Simulation summary

Compound  Space group  Functional  Remark  Enthalpy of formation [eV/atom]
SrCu$_{3}$  R$\bar{3}$m, No. 166  rev-vdW-DF2  doubtful: it includes the strain energy of another functional's geometry  -0.1
CoAuSn6  R-3  optPBE-vdW  doubtful: it includes the strain energy of another functional's geometry  0.0
Ga$_{3}$AlN$_{3}$As  Pm, No. 6  LDA  -  -0.5
Sn$_{5}$Si$_{3}$Ge$_{8}$  Pm, No. 6  optB88-vdW  -  0.1